First-principles data

formula, space group, system, theory, remark, result
VPdS₂, "P6̄m2, No. 187", "neutral Pd-site vacancy, 36-atom cell, from the pure elements", r2SCAN+SOC, doubtful: it includes the strain energy of another functional's geometry, defect formation energy 1.0 eV
NbSi7N8O4, P1, middle pair, LDA, doubtful: it includes the strain energy of another functional's geometry, pair binding energy (negative = bound) -0.331 eV
RbSe, P31m, -, mTASK, -, theoretical width of the largest electronic gap close to EF 2.362 eV; theoretical energy separation between the highest filled and lowest empty states 2.362 eV
mercury polonide, "P3₁21, No. 152", "Cu substituting for Hg, 1 in 12", PET-MAD-S 1.6 (machine-learned potential), -, ΔE_sub 0.6 eV
V₃B₂, "P4/mbm, No. 127", "Ge substituting for vanadium (12-fold site), 1 in 18", r2SCAN, -, density of electronic states g(E) within roughly 0.4 eV on either side of the Fermi level 0.373 states/eV per atom
MgZn₂S₂Se(100) surface, "Imm2, No. 44", 9.7 Å film, r2SCAN, -, electron affinity (EA) 3.3 eV
YbCoO₃, "Pnma, No. 62", -, HSE06, 4f levels left out, theoretical energy band gap 3.2 eV
LaAg₂Zn(112̄0) surface, "R3̄m, No. 166", 4.6 Å film, r2SCAN, -, surface formation energy 0.9 J/m²
Ca5PdAu4, P4/mmm, "(110) surface, 10.0 Å film", vdW-DF3-opt1, doubtful: it includes the strain energy of another functional's geometry, surface formation energy 0.8 J/m²
Ba3Ir4In4, I-42m, "neutral Ir-on-In antisite, 33-atom cell, from the pure elements", HSE06, doubtful: it includes the strain energy of another functional's geometry, defect formation energy 1.2 eV
In₃AlN₂As₂, "Cm, No. 8", "Ge substituting for In (next to 1 N), 1 in 12", r2SCAN+rVV10, -, density of electronic states g(E) within roughly 0.4 eV on either side of the Fermi level 0.103 states/eV per atom
Fe₃CoPt₂Ni₆, "Pm, No. 6", -, r2SCAN, -, density of electronic states g(E) within roughly 0.4 eV on either side of the Fermi level 0.791 states/eV per atom; spin polarization near the Fermi level -60.50 %; highest spin magnetic moment among all atomic sites 3.136 μ_B; mixing energy relative to FePtNi₂ and FeCoNi₂ in the Pm structure 9.704 meV atom⁻¹
Hf2TiTaN, P4/mmm, "neutral Ti-on-Ta antisite, 30-atom cell", r2SCAN, -, density of electronic states g(E) within roughly 0.4 eV on either side of the Fermi level 0.702 states/eV per atom
MgRh₃In₂(110) surface, "P4/mmm, No. 123", 9.0 Å film, PET-MAD-S 1.6 (machine-learned potential), -, surface formation energy 1.5 J/m²
VAgAl₂(110) surface, "P4/mmm, No. 123", 5.8 Å film, PBEsol, -, surface formation energy 1.6 J/m²
AgCu₂I₄, "I4̄, No. 82", "Br substituting for I, 1 in 20", LDA, doubtful: it includes the strain energy of another functional's geometry, ΔE_sub -0.1 eV
MoRu₂Ni₂(110) surface, "I4mm, No. 107", 7.4 Å film, HISS, doubtful: it includes the strain energy of another functional's geometry, surface formation energy 2.7 J/m²
Cu2GeSe3, Cmc21, "(010) surface, 10.1 Å film", r2SCAN+D3(BJ)-ATM, -, electron affinity (EA) 4.5 eV
AuSn₄Sb₂(100) surface, "C2/m, No. 12", 11.9 Å film, vdW-DF, -, vacuum work function 3.9 eV
Au₃Cu₂, -, "slab cut parallel to the (001) plane, about 13 Å thick ({111} on the underlying tetragonal axes)", r2SCAN, -, theoretical energy band gap 0.0 eV
MgZn₂P₂(112̄0) surface, "P3̄m1, No. 164", 3.9 Å film, TASK, -, theoretical minimum vertical band gap 2.876 eV
KLiZnTe2, I-4m2, -, r2SCAN, -, formation energy -1.0 eV atom⁻¹
SrYAgSTe₂(010) surface, "Cmcm, No. 63", 21.4 Å film, r2SCAN, -, electron affinity (EA) 2.2 eV
LuWN₃, "R3c, No. 161", -, SevenNet-0 (machine-learned potential), -, formation energy -1.0 eV atom⁻¹